Computed values

1. AlH(CH3) adsorbed on the Sc-precovered (10.3 nm⁻²), Al/Sc-terminated (111) surface of Al3Sc, 1.16 nm² cell: rev-vdW-DF2 (remark: an adsorbed state may be short-lived) shortest Al-Sc distance (adsorbate Al, surface Sc) 2.74 Å, shortest C-Sc distance (adsorbate C, surface Sc) 2.35 Å, shortest H-Sc distance (adsorbate H, surface Sc) 2.09 Å, length of the Al–C bond in the adsorbed state 2.11 Å, maximum C-H bond length within the adsorbate 1.12 Å, length of the Al–H bond in the adsorbed state 1.89 Å